Computed values

Within rSCAN, TaTi$_{2}$W$_{3}$C$_{3}$ (space group #156) is found to have an electronic density of states near the Fermi level (within about 0.2 eV) of 0.413 states/eV per atom. Within r2SCAN, PtCoGeSi (space group #31) is found to have an electronic density of states near the Fermi level (within about 0.2 eV) of 0.179 states/eV per atom. Within PBEsol, AuBiOTe (space group #67) is found to have an electronic density of states near the Fermi level (within about 0.2 eV) of 0.025 states/eV per atom. Within TPSS, TiTaSi$_{2}$ (space group #26) is found to have an electronic density of states near the Fermi level (within about 0.2 eV) of 0.518 states/eV per atom. BaSrCaFeO5 (space group Imm2) (at 2 GPa) was studied in MVS, where its electronic density of states near the Fermi level (within about 0.2 eV) equals 0.283 states/eV per atom, its spin polarisation of the electronic states near the Fermi level equals 99.95 % and its maximum atom-resolved spin moment equals 3.458 μ_B. Within vdW-DF2, PdTe$_{2}$ (space group #164) is found to have an electronic density of states near the Fermi level (within about 0.2 eV) of 0.593 states/eV per atom and an avg. Fermi velocity v$_{F}$ of 5.357 10⁵ m/s. Within LDA, V$_{2}$PtS$_{4}$Se$_{2}$ (space group #156) is found to have an electronic density of states near the Fermi level (within about 0.2 eV) of 0.482 states/eV per atom, a spin polarisation of the electronic states near the Fermi level of 36.00 % and a maximum atom-resolved spin moment of 1.002 μ_B. Within rev-vdW-DF2, Ta$_{2}$MoN$_{3}$ (space group #155) (+1% strain applied along the [0001] axis) is found to have an electronic density of states near the Fermi level (within about 0.2 eV) of 0.401 states/eV per atom, an energy difference ΔE with respect to the unstrained lattice of 2.152 meV per atom and a σ$_{uniaxial}$ (tensile > 0) of 6.694 GPa. PdAuMg (space group #107) was studied in HSE06, where its electronic density of states near the Fermi level (within about 0.2 eV) equals 0.280 states/eV per atom and its avg. Fermi velocity v$_{F}$ equals 9.807 10⁵ m/s. Within PBEsol, W$_{2}$MoPt (space group #123) is found to have an electronic density of states near the Fermi level (within about 0.2 eV) of 0.789 states/eV per atom, a Voigt–Reuss–Hill shear modulus of 133.5 GPa, a VRH Young's modulus of 350.1 GPa, an elastic constant C$_{11}$ of 410.2 GPa, an elastic constant C$_{12}$ of 259.1 GPa and an elastic constant C$_{13}$ of 258.9 GPa. YScC (space group P2/m) (+1.6% uniaxial strain along [010]) was studied in SCAN, where its electronic density of states near the Fermi level (within about 0.2 eV) equals 0.772 states/eV per atom. Within PBEsol+SOC, Zr$_{3}$Mg$_{2}$ (space group #166) is found to have an electronic density of states near the Fermi level (within about 0.2 eV) of 1.375 states/eV per atom.